Simulation summary

Compound, System, Functional, Remark, Calculated band-gap energy (counting any defect levels) [eV]
"sphalerite-structure AlN:(Be,Sn) with 25 at.% Be and 25 at.% Sn relative to all cations", "stress-free, one quasi-random Al24Be12Sn12N48 cell", LDA, the same calculation in HSE06 missed its lab check, 1.7